Relaxed structures from a DFT study of cleavage through a sheet of interstitial B in the (0001) plane of Co (P63/mmc); 4.78 B per nm² or 1 per 4 primitive cells of the plane, neutral cell, cut between atomic planes 1.98 Å apart

They can include metastable forms, forms that only their symmetry keeps from distorting, and reference structures, such as a clean host or a free molecule. Many lattices were held, and may come from another functional. Learned potentials proposed many of the starting structures, and made any amorphous part.

A slab (1 B and 32 Co atoms, net moment 49.6 μB), relaxed in PBEsol with the first 8 atoms held:
33
Lattice="4.9146 0 0 2.4573 4.2562 0 0 0 26.4" pbc="T T F"
Co 1.229 0.709 12.203
Co 3.686 0.709 12.203
Co 2.457 2.837 12.203
Co 4.915 2.837 12.203
Co 2.457 1.418 14.188
Co 4.915 1.418 14.188
Co 3.686 3.546 14.188
Co 6.143 3.546 14.188
Co 2.457 1.418 6.301
Co 4.915 1.418 6.301
Co 3.686 3.546 6.301
Co 6.143 3.546 6.299
Co 1.229 0.709 8.225
Co 3.686 0.709 8.227
Co 2.457 2.837 8.227
Co 4.914 2.837 8.227
Co 2.458 1.418 10.24
Co 4.914 1.418 10.24
Co 3.686 3.546 10.24
Co 6.143 3.546 10.238
Co 1.229 0.709 16.127
Co 3.686 0.694 16.17
Co 2.445 2.844 16.17
Co 4.927 2.844 16.17
Co 2.4 1.385 18.113
Co 4.972 1.385 18.113
Co 3.686 3.612 18.113
Co 6.143 3.546 18.287
B 3.686 2.128 19.286
Co 1.229 0.709 20.207
Co 3.686 0.615 20.356
Co 2.376 2.884 20.356
Co 4.996 2.884 20.356

A slab (1 B and 32 Co atoms, net moment 49.6 μB), relaxed in PBEsol with the first 8 atoms held:
33
Lattice="4.9146 0 0 2.4573 4.2562 0 0 0 26.4" pbc="T T F"
Co 1.229 0.709 12.203
Co 3.686 0.709 12.203
Co 2.457 2.837 12.203
Co 4.914 2.837 12.203
Co 2.457 1.418 14.188
Co 4.914 1.418 14.188
Co 3.686 3.546 14.188
Co 6.143 3.546 14.188
Co 2.457 1.419 6.293
Co 4.914 1.418 6.29
Co 3.685 3.546 6.293
Co 6.144 3.546 6.293
Co 1.229 0.709 8.222
Co 3.686 0.709 8.222
Co 2.457 2.837 8.222
Co 4.914 2.837 8.222
Co 2.457 1.418 10.234
Co 4.914 1.418 10.23
Co 3.686 3.546 10.234
Co 6.143 3.546 10.234
Co 1.228 0.709 16.162
Co 3.687 0.709 16.162
Co 2.457 2.837 16.168
Co 4.914 2.836 16.162
Co 2.457 1.435 18.148
Co 3.672 3.538 18.148
Co 6.157 3.538 18.148
Co 4.914 1.418 18.169
Co 1.28 0.679 20.101
Co 3.635 0.679 20.101
Co 2.457 2.837 20.123
Co 4.914 2.896 20.101
B 4.914 1.418 21.234

A slab (1 B and 32 Co atoms, net moment 50.1 μB), relaxed in PBEsol with the first 8 atoms held:
33
Lattice="4.9146 0 0 2.4573 4.2562 0 0 0 26.4" pbc="T T F"
Co 1.229 0.709 12.203
Co 3.686 0.709 12.203
Co 2.457 2.837 12.203
Co 4.915 2.837 12.203
Co 2.457 1.419 14.188
Co 4.915 1.419 14.188
Co 3.686 3.547 14.188
Co 6.143 3.547 14.188
Co 2.446 1.426 6.3
Co 4.903 1.424 6.3
Co 3.677 3.553 6.301
Co 6.134 3.553 6.301
Co 1.219 0.715 8.228
Co 3.676 0.715 8.227
Co 2.449 2.844 8.228
Co 4.906 2.843 8.227
Co 2.453 1.42 10.24
Co 4.909 1.42 10.237
Co 3.682 3.548 10.239
Co 6.138 3.549 10.237
Co 2.426 2.85 16.124
Co 1.228 0.708 16.164
Co 3.704 0.72 16.183
Co 4.928 2.812 16.17
Co 3.67 3.464 18.047
Co 2.493 1.479 18.078
Co 6.105 3.579 18.191
Co 4.968 1.379 18.345
B 1.646 0.414 19.464
Co 3.508 0.851 20.222
Co 4.856 2.947 20.193
Co 2.412 3.049 20.163
Co 0.842 1.021 20.993

A periodic cell of the crystal with a sheet of the guest (Co32B, net moment 49.3 μB), relaxed in PBEsol with its height free:
{"group": "C2", "cell": {"a": 8.512, "b": 4.915, "c": 16.14, "beta": 90.0}, "sites": [["B", "2b", 0, 0.9963, 0.5], ["Co", "4c", 0.083, 0.2462, 0.8157], ["Co", "4c", 0.0831, 0.7479, 0.8157], ["Co", "4c", 0.0833, 0.747, 0.0613], ["Co", "4c", 0.0834, 0.2471, 0.0613], ["Co", "4c", 0.084, 0.745, 0.3084], ["Co", "4c", 0.084, 0.2492, 0.3084], ["Co", "4c", 0.0873, 0.2591, 0.571], ["Co", "4c", 0.0874, 0.7353, 0.5714], ["Co", "4c", 0.1661, 0.9971, 0.1843], ["Co", "4c", 0.1666, 0.4975, 0.4363], ["Co", "4c", 0.1667, 0.4971, 0.1855], ["Co", "4c", 0.1667, 0.497, 0.9384], ["Co", "4c", 0.1667, 0.4968, 0.695], ["Co", "4c", 0.1667, 0.9971, 0.9387], ["Co", "4c", 0.1681, 0.9971, 0.6916], ["Co", "4c", 0.1746, 0.9974, 0.4288]]}
